First-principles data

tetragonal SnAuSb₂ [No. 122], neutral O in an interstitial position (Oᵢ), 32-atom supercell; r²SCAN; electronic DOS in a window of about ±0.4 eV centered on the Fermi energy 0.396 states/eV per atom
TaTe5 [Cmcm], neutral Ta-on-Te antisite (2-fold site), 36-atom cell; r2SCAN+D3(BJ); electronic DOS in a window of about ±0.4 eV centered on the Fermi energy 0.396 states/eV per atom
monoclinic ZnSnSeTe [No. 8], neutral Te monovacancy (VTe), 36-atom cell, μ_i = μ_i(pure element); HSE (remark: doubtful: it includes the strain energy of another functional's geometry); formation enthalpy 1.24 eV
tetragonal RhSrGe₂Si [No. 107], neutral Ge monovacancy (VGe), 25-atom cell, μ_i = μ_i(pure element); MACE-MPA-0 (machine-learned potential); formation enthalpy 1.34 eV
hexagonal Fe₆YSi₆ [No. 191], Ge on the Si site (GeSi) (site 2 of 3), on 1 of 18 sublattice sites; r²SCAN; substitution energy E_sub 0.43 eV
trigonal CdAt₂ [No. 164], two-dimensional structure, layer number N = 1; HLE16; ionization potential 7.38 eV
tetragonal AlZn₂Cu₅ [No. 139]; HSE; electronic DOS in a window of about ±0.2 eV centered on the Fermi energy 0.220 states/eV per atom
La2CoPtGe4 [Amm2], (110) surface, 6.1 Å film; r²SCAN; surface energy per unit area 1.16 J m-2
V₂CSn MAX phase, (11-20)-oriented surface, slab thickness = 7.7 Å; r2SCAN+D3(BJ)-ATM+SOC; electronic DOS in a window of about ±0.2 eV centered on the Fermi energy 0.772 states/eV per atom
Rh₄ThB₄ [P4₂/nmc, tetragonal], substitutional barium on the thorium site, site fraction 1/4; r²SCAN; substitution energy E_sub 2.86 eV
monoclinic PdPtBa₂ [No. 11], (010)-oriented surface, slab thickness = 6.9 Å; r²SCAN; average distance from each atom to its closest neighbor 2.960 Å; z_max − z_min of the slab's atomic positions 4.839 Å; minimum nearest-neighbour distance 2.752 Å
monoclinic AlIn₂ScO₆ [No. 12], N on the O site (NO) (3-fold site), on 1 of 24 sublattice sites; TM (remark: doubtful: it includes the strain energy of another functional's geometry); substitution energy E_sub 4.59 eV
stannite SnCdCu₂Se₄ [No. 121], C on the Se site (CSe), on 1 of 16 sublattice sites; GGA-PBEsol; substitution energy E_sub 4.00 eV
orthorhombic Al₅Ru₆P [No. 71]; r²SCAN; length of lattice vector a 4.182 Å; unit-cell edge length b 5.939 Å; length of lattice vector c 12.55 Å; crystallographic density D_x 8.225 g/cm³; average distance from each atom to its closest neighbor 2.515 Å; minimum nearest-neighbour distance 2.473 Å
tetragonal TiZr₂Mg [No. 123], (110)-oriented surface, slab thickness = 4.3 Å; r²SCAN (remark: doubtful); electronic DOS in a window of about ±0.2 eV centered on the Fermi energy 1.133 states/eV per atom
rhombohedral AgYOSe [No. 166], (11-20)-oriented surface, slab thickness = 3.9 Å; HSE; CBM depth below vacuum 3.49 eV
Ba2CdP2 [Cmc21], (100) surface, 4.4 Å film; HSE; ionization potential 2.76 eV
tetragonal AlIn₄P₃Sb₂ [No. 119], Ga on the In site (GaIn) (next to 4 P), on 1 of 12 sublattice sites; DD-RSH-CAM; calculated largest gap near E_F 0.849 eV; calculated energy gap between occupied and unoccupied states 0.849 eV
rhombohedral HfSr₄O₆ [No. 167], neutral H in an interstitial position (Hᵢ), 44-atom supercell; SOGGA11; maximum spin magnetic moment on a single atom 0.073 μB
orthorhombic CoFe₇ [No. 47], Al on the Co site (AlCo), on 1 of 4 sublattice sites; GGA-PBEsol; length of lattice vector a 2.802 Å; unit-cell edge length b 3.954 Å; length of lattice vector c 7.921 Å; doped-site bond distance d_avg, averaged over the 8 nearest neighbours 2.466 Å; relative change in volume per atom 0.495 %
tetragonal ZnMgCa₂N [No. 123]; GGA-PBEsol; transverse sound velocity v_t of the polycrystalline aggregate 3.535 km s⁻¹; θ_D from elastic constants 429.5 K
cubic Co₇Cr [No. 225], neutral Cr monovacancy (VCr), 32-atom supercell; PBEsol+DMFT; largest lasting magnetic moment of any d shell in the paramagnetic regime 1.171 μB; largest instantaneous d-shell magnetic moment 2.467 μB
La9In3O2 [P-3m1]; r2SCAN+SOC; electronic DOS in a window of about ±0.4 eV centered on the Fermi energy 0.878 states/eV per atom
tetragonal Ti₂CoGe₂ [No. 127]; r2SCAN+rVV10; enthalpy of formation -0.54 eV per atom